Within PBEsol + Landauer transport, asymmetric coincidence-site-lattice GB in bcc Mo, Σ = 75, 52.2°, (3 -4 0)/(2 -11 10), with N interstitial (site ranked 3 of 147 from the most stable by a learned potential, 0.67 solute atoms per nm²) (remark: the same calculation in r2SCAN missed its lab check on pure metals' clean boundaries) is found to have a specific resistance added to the clean boundary's of 0.012 fΩ m², a specific resistance of 0.918 fΩ m², a mean electron reflection probability (incident from the (3 -4 0) grain) of 53.1 %, a mean electron reflection probability (incident from the (2 -11 10) grain) of 52.4 % and a Landauer conductance per area of 0.5745 ×10¹⁵ S/m².
O solute at an interstitial site of the Σ27 (1 -4 1)/(-11 -4 5) asymmetric boundary in fcc Cu, 35.4° (site ranked 2 of 91 from the most stable by a learned potential, 1.23 solute atoms per nm²) was studied in r²SCAN + Landauer transport (remark: this method missed its lab check on pure metals' clean boundaries), where its specific resistance added to the clean boundary's equals 0.128 fΩ m², its specific resistance equals 0.295 fΩ m², its mean electron reflection probability equals 25.0 % and its Landauer conductance per area equals 0.8477 ×10¹⁵ S/m².